Relaxed structures from a DFT study of Fe on Ga's site near the interface of amorphous Al2O3 on amorphous InGaZnO4

They can include metastable forms and reference structures, such as a clean host or a free molecule. Learned potentials proposed many of the starting structures, and made any amorphous part.

A periodic cell (Al52FeGa19In20O158Zn20, charge +2, net moment 3 μB), relaxed in HSE06:
270
Lattice="11 0 0 0 11 0 0 0 25.6374" pbc="T T T"
O 7.594 9.462 0.241
O 0.273 9.892 0.223
Fe 8.182 3.698 0.397
In 2.6 3.957 0.481
Zn 6.77 0.141 0.637
O 5.715 7.191 0.648
Zn 3.613 0.54 0.708
O 8.857 5.187 1.017
Ga 5.692 5.33 1.099
In 3.593 7.532 1.084
O 1.405 7.7 1.107
In 9.424 9.076 1.091
O 5.98 3.244 1.185
In 10.995 6.128 1.178
O 3.84 5.401 1.292
O 9.057 2.739 1.547
O 3.354 9.745 1.544
O 3.055 2.236 1.628
Zn 0.044 2.839 1.617
O 0.324 0.936 1.693
Zn 1.492 9.63 1.815
O 5.528 0.34 2.123
O 0.837 4.454 2.215
O 9.697 7.412 2.488
Ga 5.844 2.074 2.567
O 8.872 10.434 2.629
O 6.395 5.585 2.874
Zn 8.404 5.841 3.017
Ga 10.433 0.245 3.139
O 4.363 7.717 3.091
Ga 2.914 2.007 3.436
In 4.355 9.894 3.418
O 0.464 9.665 3.485
Zn 8.869 2.811 3.584
O 7.245 1.86 3.714
O 1.149 6.681 3.665
O 4.669 2.643 3.89
Ga 10.811 7.902 3.932
Zn 5.039 4.683 4.042
Ga 1.36 4.833 3.987
O 2.929 0.306 4.059
O 9.247 4.54 4.226
Zn 2.954 7.097 4.293
In 6.075 7.394 4.321
O 6.165 9.461 4.319
O 10.139 1.507 4.4
O 1.704 2.97 4.369
In 7.627 10.9 4.418
O 3.232 5.157 4.579
O 7.957 6.936 5.011
Zn 1.683 10.12 5.016
O 3.074 8.808 5.158
O 6.227 4.134 5.52
Ga 5.686 2.36 5.567
Zn 0.131 2.744 5.657
O 10.694 8.038 5.713
O 8.936 10.162 5.844
O 0.81 4.819 5.855
In 8.25 5.018 5.959
O 6.658 0.915 6.056
O 5.13 6.803 6.121
In 2.753 3.974 6.347
O 4.101 2.26 6.567
Zn 0.317 6.465 6.705
In 8.768 8.222 6.683
O 0.998 10.658 6.764
In 3.969 8.263 6.966
Zn 2.757 0.849 7.123
O 9.732 2.485 7.128
In 9.953 0.377 7.171
O 1.476 2.476 7.185
Zn 5.636 5.364 7.416
O 9.426 6.252 7.361
O 4.239 10.348 7.366
O 1.843 7.558 7.588
O 7.439 4.439 7.792
O 7.044 8.786 7.804
In 6.408 10.816 7.792
Ga 0.94 9.156 7.868
O 3.97 4.458 7.961
O 10.205 8.915 8.448
In 8.043 2.567 8.546
Ga 4.356 2.696 8.537
O 8.369 0.376 8.551
O 6.032 1.903 8.649
In 0.232 3.04 8.786
Zn 8.552 5.54 9.012
O 3.309 1.14 9.102
O 4.236 8.275 9.074
O 10.89 0.983 9.312
O 5.923 6.066 9.313
O 1.994 9.696 9.348
Ga 3.896 10.166 9.254
O 9.455 3.841 9.634
Zn 2.271 7.522 9.581
In 6.325 8.113 9.646
O 5.664 10.398 9.915
Zn 1.611 0.487 10.006
O 1.624 3.906 10.018
Ga 9.998 7.97 10.069
O 8.331 7.106 10.203
O 4.48 3.407 10.369
Ga 4.7 5.264 10.402
O 0.471 6.949 10.397
In 9.337 0.258 10.533
Zn 6.003 1.382 10.569
O 7.926 1.798 10.707
O 3.198 6.377 10.803
Ga 2.822 3.011 11.175
O 9.751 9.384 11.285
O 2.076 1.403 11.601
In 1.199 5.353 11.621
In 9.14 3.123 11.705
O 3.421 9.341 11.828
Zn 7.498 6.395 11.975
Ga 4.226 7.497 12
O 5.927 8.43 11.994
O 5.409 5.908 12.059
O 5.203 1.226 12.284
O 10.945 3.721 12.305
Zn 5.065 10.315 12.313
O 10.079 1.049 12.477
O 2.807 4.2 12.546
O 8.088 4.68 12.485
Ga 0.879 1.257 12.957
Ga 9.812 8.928 13.082
O 8.311 7.79 13.26
Ga 2.3 9.13 13.298
Zn 4.333 4.853 13.449
O 0.551 8.291 13.419
O 3.245 7.376 13.527
Ga 5.959 2.028 13.704
O 0.631 5.624 13.67
O 7.821 2.225 13.787
Ga 6.692 8.463 13.807
O 1.496 10.763 13.847
O 5.871 3.827 14.053
Al 0.051 4.024 14.098
Al 7.725 4.106 14.107
O 6.274 10.214 14.08
O 0.8 2.414 14.343
O 9.515 10.014 14.538
Al 0.667 7.01 14.653
In 9.304 1.119 14.787
O 9.417 3.874 14.875
O 7.443 5.604 15.099
O 3.073 9.262 15.104
O 4.111 5.716 15.349
Al 3.629 7.538 15.328
O 5.735 7.631 15.251
O 5.342 1.47 15.393
O 10.207 7.281 15.592
Al 1.892 10.469 15.586
Al 6.2 10.951 15.683
O 3.051 3.399 15.791
O 1.969 6.799 15.784
Al 5.802 5.739 15.858
O 0.67 4.265 16.041
Al 8.655 6.523 16.044
Al 9.815 9.024 15.994
Al 1.376 2.518 16.066
Al 2.446 5.055 16.065
O 7.844 0.348 16.228
O 2.212 0.997 16.298
Al 4.599 2.795 16.387
O 8.192 8.283 16.352
O 0.436 9.709 16.369
O 10.489 1.898 16.501
Al 9.794 3.607 16.68
O 5.722 4.147 16.804
O 5.544 9.779 16.813
Al 6.52 8.246 16.948
O 8.955 5.208 17.23
O 8.067 2.872 17.257
O 3.96 7.704 17.274
O 6.655 6.421 17.403
Al 7.272 4.396 17.621
O 2.719 10.193 17.74
Al 7.905 1.204 17.774
O 2.486 5.224 17.843
Al 4.184 9.347 17.839
O 4.283 1.961 17.897
O 1.525 2.589 18.045
Al 2.634 1.076 18.123
Al 0.976 9.619 18.071
Al 2.718 6.903 18.268
O 10.333 3.554 18.502
O 1.347 7.959 18.532
O 6.491 0.583 18.645
Al 10.879 1.811 18.634
Al 1.153 4.301 18.646
O 10.192 9.118 18.595
O 6.763 8.529 18.729
O 0.844 0.224 18.85
O 9.313 0.857 18.778
O 0.14 5.752 19.039
Al 9.447 5.052 19.246
Al 7.219 6.821 19.169
Al 10.693 7.458 19.204
O 7.477 4.785 19.344
Al 5.115 1.568 19.434
O 8.968 6.856 19.397
O 4.56 9.39 19.63
Al 9.486 10.343 19.663
Al 6.39 10.012 19.778
O 3.335 0.956 19.868
O 3.48 6.78 19.872
O 1.922 4.215 20.318
O 5.963 2.852 20.436
O 5.956 6.428 20.364
O 0.447 1.942 20.463
O 7.997 10.204 20.514
Al 0.97 0.229 20.724
Al 4.847 7.806 20.719
Al 6.138 4.662 20.777
O 5.559 0.403 20.861
Al 2.96 5.499 20.936
O 2.107 9.813 20.863
Al 3.787 10.566 20.905
O 9.738 4.643 20.98
O 0.141 7.534 21.018
O 10.464 10.349 21.094
Al 1.357 2.994 21.473
O 6.181 8.829 21.466
O 4.341 4.629 21.632
Al 6.57 1.686 21.791
Al 0.001 5.661 21.835
Al 1.748 8.307 21.825
O 1.704 6.379 21.92
O 3.607 8.178 22.023
Al 7.593 9.636 22.131
O 8.237 2.313 22.214
O 7.164 4.861 22.291
Al 8.782 4.108 22.371
O 1.003 0.485 22.546
O 2.726 2.443 22.505
O 0.572 4.045 22.642
O 3.867 10.921 22.731
Al 4.146 3.405 22.907
Al 10.602 10.261 22.884
O 6.986 0.119 22.997
O 9.062 9.076 22.982
O 5.624 2.46 23.099
O 9.811 5.984 23.087
Al 2.483 0.848 23.321
O 0.771 8.873 23.282
O 5.045 6.441 23.627
Al 6.592 5.765 23.708
Al 4.173 7.905 23.651
Al 5.351 10.823 23.692
Al 8.708 1.729 23.847
Al 9.286 7.476 23.78
O 9.329 3.524 24.099
O 9.982 0.522 24.168
O 7.594 7.162 24.199
Al 0.088 3.915 24.312
O 5.374 9.134 24.259
O 4.076 3.503 24.679
O 2.825 8.01 24.74
O 2.171 0.529 24.983
Al 5.728 2.682 24.983
Al 1.051 8.386 25.022
O 5.207 0.851 25.135
O 6.688 4.6 25.074
O 7.526 2.014 25.171
O 0.98 5.107 25.239
Al 6.573 8.215 25.197
O 0.551 2.548 25.313
O 10.26 7.642 25.26
Al 0.447 0.72 25.478

A periodic cell (Al52FeGa19In20O158Zn20, charge -2, net moment 3 μB), relaxed in HSE06:
270
Lattice="11 0 0 0 11 0 0 0 25.6374" pbc="T T T"
O 0.251 9.925 0.147
O 7.604 9.461 0.19
Fe 8.279 3.605 0.527
In 2.607 3.983 0.469
O 5.671 7.214 0.571
Zn 6.973 0.232 0.688
Zn 3.578 0.575 0.664
Ga 5.707 5.327 1.008
In 3.561 7.561 1.057
O 1.394 7.759 1.108
In 9.43 9.084 1.06
O 5.943 3.219 1.172
In 0.014 6.151 1.207
O 9.194 5.095 1.294
O 3.861 5.423 1.254
O 3.131 2.248 1.63
Zn 0.053 2.966 1.59
O 3.313 9.843 1.573
O 0.564 0.898 1.68
Zn 1.41 9.848 1.826
O 9.324 2.292 1.967
O 1.063 4.48 2.166
O 5.797 0.293 2.334
O 8.718 10.581 2.42
O 9.619 7.545 2.517
Ga 5.766 2.112 2.563
Ga 10.151 0.652 2.834
O 6.393 5.6 2.813
Zn 8.466 5.833 2.986
O 4.268 7.719 3.06
Ga 2.825 2.046 3.416
O 0.311 9.77 3.437
In 4.222 9.897 3.47
Zn 8.813 2.914 3.712
O 1.013 6.716 3.669
O 7.112 2.086 3.836
O 4.578 2.709 3.874
Zn 4.996 4.711 3.942
Ga 10.735 8.048 3.923
Ga 1.371 4.887 3.975
O 2.889 0.387 4.139
In 7.341 10.911 4.128
Zn 2.829 7.155 4.234
O 9.337 4.593 4.35
In 5.987 7.346 4.28
O 1.633 3.025 4.365
O 5.973 9.401 4.421
O 10.117 1.454 4.524
O 3.216 5.223 4.566
Zn 1.498 10.229 4.941
O 7.868 6.918 4.996
O 2.897 8.866 5.103
Ga 5.7 2.438 5.484
O 6.155 4.249 5.517
O 8.677 10.071 5.507
Zn 0.12 2.978 5.676
O 10.605 8.128 5.732
O 6.542 0.896 5.936
O 0.874 4.937 5.895
In 8.215 5.052 5.992
O 5.041 6.876 6.13
In 9.766 0.53 6.444
In 2.792 4.07 6.386
O 4.138 2.357 6.584
In 8.628 8.243 6.557
Zn 0.257 6.562 6.706
O 0.819 10.754 6.719
In 3.824 8.331 6.902
Zn 2.729 0.953 7.071
O 9.741 2.607 7.058
O 1.498 2.554 7.184
O 4.138 10.42 7.291
Zn 5.612 5.434 7.383
O 9.372 6.336 7.388
O 1.718 7.709 7.613
In 6.36 10.832 7.66
O 7.399 4.442 7.806
O 7.05 8.838 7.823
Ga 0.813 9.326 7.905
O 3.988 4.516 8.032
O 8.433 0.433 8.125
In 8.081 2.557 8.485
Ga 4.409 2.724 8.548
O 6.073 1.886 8.658
O 10.137 9.075 8.676
In 0.238 3.025 8.802
Zn 8.541 5.517 9.023
O 4.175 8.347 9.013
O 3.31 1.197 9.12
Ga 3.864 10.249 9.178
O 5.917 6.134 9.287
O 1.96 9.796 9.354
O 9.419 3.793 9.634
Zn 2.267 7.622 9.574
In 6.277 8.164 9.64
O 10.93 1.151 9.666
O 5.655 10.397 9.824
In 9.353 10.889 9.943
O 1.684 3.893 10.007
Zn 1.647 0.532 10.159
Ga 9.996 7.902 10.161
O 8.343 7.044 10.257
O 4.534 3.432 10.38
Ga 4.702 5.292 10.357
O 0.512 6.943 10.42
Zn 6.127 1.252 10.56
O 8.08 1.465 10.603
O 3.225 6.432 10.773
Ga 2.877 3.01 11.175
O 9.772 9.368 11.335
In 1.244 5.341 11.585
In 9.209 2.825 11.671
O 2.194 1.415 11.754
O 3.375 9.348 11.893
O 5.451 5.922 12.033
Zn 7.55 6.238 11.966
Ga 4.227 7.511 12.002
O 5.886 8.483 11.99
O 10.952 3.709 12.177
O 5.268 1.213 12.271
O 8.14 4.482 12.418
Zn 5.011 10.323 12.384
O 2.857 4.251 12.508
O 10.162 1.158 12.87
Ga 0.99 1.287 13.126
Ga 9.799 8.897 13.113
O 8.301 7.722 13.235
Zn 4.368 4.887 13.433
Ga 2.289 9.105 13.374
O 3.281 7.329 13.544
O 0.559 8.253 13.466
Ga 5.945 2.024 13.731
O 0.628 5.571 13.675
Ga 6.69 8.42 13.774
O 7.789 2.172 13.871
Al 0.018 3.969 13.919
O 5.882 3.83 14.04
O 1.54 10.751 13.974
Al 7.779 4.03 14.079
O 6.267 10.172 14.095
O 1.05 2.622 14.369
O 9.503 9.905 14.6
Al 0.673 6.943 14.675
In 9.314 1.034 14.821
O 9.501 3.853 14.856
O 7.485 5.546 15.056
O 3.105 9.201 15.144
O 5.759 7.581 15.237
Al 3.664 7.481 15.35
O 5.329 1.426 15.415
O 4.152 5.672 15.374
O 10.22 7.199 15.621
Al 1.953 10.412 15.715
Al 6.206 10.907 15.693
Al 5.851 5.645 15.84
O 1.997 6.737 15.771
O 3.093 3.384 15.892
Al 9.844 8.938 16.049
Al 1.411 2.52 16.137
Al 2.506 5.036 16.148
Al 8.657 6.453 16.069
O 7.847 0.264 16.25
O 2.242 0.987 16.344
O 10.547 1.865 16.433
O 0.725 4.252 16.407
O 8.211 8.21 16.377
O 0.46 9.639 16.418
Al 4.608 2.725 16.462
Al 9.862 3.559 16.687
O 5.765 4.063 16.805
O 5.543 9.724 16.803
Al 6.525 8.187 16.935
O 8.093 2.765 17.228
O 8.935 5.107 17.208
O 3.984 7.651 17.308
O 6.67 6.359 17.369
Al 7.311 4.273 17.633
O 2.724 10.132 17.703
Al 7.915 1.121 17.793
O 2.616 5.215 17.909
Al 4.203 9.297 17.857
O 4.291 1.89 17.966
O 1.544 2.527 18.13
Al 0.983 9.551 18.134
Al 2.629 1.018 18.189
Al 2.777 6.875 18.376
O 10.29 3.465 18.538
Al 1.141 4.312 18.509
O 6.496 0.505 18.65
O 1.39 7.911 18.578
O 10.208 9.061 18.619
Al 10.902 1.781 18.725
O 6.765 8.468 18.708
O 9.344 0.79 18.768
O 0.868 0.184 18.866
O 0.1 5.725 18.853
Al 7.215 6.757 19.143
Al 9.468 5.007 19.246
O 7.484 4.686 19.34
Al 10.697 7.397 19.286
O 8.944 6.79 19.353
Al 5.111 1.447 19.5
O 4.573 9.309 19.625
Al 9.497 10.285 19.681
Al 6.392 9.929 19.798
O 3.345 0.801 19.915
O 3.492 6.752 19.989
O 1.865 4.275 20.299
O 5.958 6.343 20.322
O 5.974 2.759 20.45
O 0.455 1.899 20.505
O 8.003 10.154 20.508
Al 0.979 0.182 20.754
Al 6.152 4.58 20.773
Al 4.887 7.725 20.779
O 2.018 9.712 20.813
O 5.586 0.301 20.882
O 9.802 4.67 20.974
Al 2.958 5.459 21.049
O 0.111 7.429 21.002
Al 3.74 10.349 20.989
O 10.434 10.381 21.119
Al 1.332 3.039 21.445
O 6.251 8.734 21.434
O 4.377 4.533 21.617
Al 6.604 1.613 21.812
Al 0.099 5.758 21.843
Al 1.641 8.163 21.765
O 3.65 8.398 21.968
O 1.887 6.327 22.149
Al 7.602 9.606 22.139
O 8.242 2.304 22.207
O 7.182 4.845 22.27
O 2.712 2.431 22.442
Al 8.84 4.153 22.372
O 1.037 0.407 22.555
O 0.592 4.056 22.644
O 3.884 10.943 22.767
Al 4.154 3.328 22.897
Al 10.607 10.229 22.901
O 6.987 0.08 22.988
O 9.059 9.062 23.001
O 5.62 2.364 23.117
O 9.836 5.951 23.103
Al 2.494 0.866 23.294
O 0.747 8.82 23.266
O 5.043 6.545 23.381
Al 4.153 7.99 23.599
Al 6.537 5.771 23.654
Al 5.369 10.879 23.747
Al 9.291 7.449 23.776
Al 8.748 1.78 23.855
O 9.359 3.525 24.044
O 10.011 0.55 24.145
O 7.581 7.14 24.177
O 5.38 9.165 24.232
Al 0.08 3.981 24.303
O 4.043 3.44 24.655
O 2.838 8.071 24.733
O 2.173 0.594 24.953
Al 5.767 2.702 25.006
O 6.519 4.62 25.004
Al 1.039 8.397 25.015
O 5.229 0.842 25.233
O 7.556 1.916 25.182
O 1.006 5.149 25.224
Al 6.575 8.238 25.158
O 0.525 2.596 25.317
O 10.256 7.644 25.252
Al 0.46 0.767 25.449
